Calculated properties

DFT-HSE06 gives the point defect Ir_Si in α-quartz SiO2 (P3221) (charge +2, spin 1/2, about C2 symmetry, nucleus: O with 2 Si at 1.58 to 1.63 Å, 3.89 Å from the atom with the most spin, mean of 2 alike) a smallest-magnitude principal value of the ¹⁷O hyperfine tensor of 0.68 MHz, a ¹⁷O principal hyperfine coupling constant (middle by magnitude) of 0.75 MHz, a ¹⁷O HFC principal value A_ii (greatest in magnitude) of -2.00 MHz and a core-polarization contribution to the ¹⁷O isotropic hyperfine coupling constant of 0.64 MHz.